DFT results

We ran r²SCAN on Co5 Sc6 (space group Immm, #71) and found that its log moment slope with log volume is 2.06 and its hydrostatic bulk modulus is 87.6 GPa.
We ran r2SCAN+U on Fe2PtO6 (space group Pnnm) and found that its log moment slope with log volume is 0.40 and its hydrostatic bulk modulus is 107 GPa.
We ran r2SCAN+rVV10 on Co1 Cr1 Te4 (space group P2/m, #10) and found that its log moment slope with log volume is 0.43 and its hydrostatic bulk modulus is 43.0 GPa.
We ran r²SCAN on Cr4GeC2As (space group P-6m2) and found that its log moment slope with log volume is 1.61 and its hydrostatic bulk modulus is 131 GPa.
When Co4 Fe1 Mn3 (space group P4/mmm, #123) is calculated with r²SCAN, the log moment slope with log volume is 0.31 and the hydrostatic bulk modulus is 203 GPa.
We ran r²SCAN on Fe4CoNi (space group C2/m) and found that its log moment slope with log volume is 0.40 and its hydrostatic bulk modulus is 190 GPa.
When Co4 Zn3 (space group I4/mmm, #139) is calculated with r²SCAN, the log moment slope with log volume is 0.56 and the hydrostatic bulk modulus is 150 GPa.
When Ba8Ga2Ge (space group C2/m) is calculated with r²SCAN, the log moment slope with log volume is 3.13 and the hydrostatic bulk modulus is 12.6 GPa.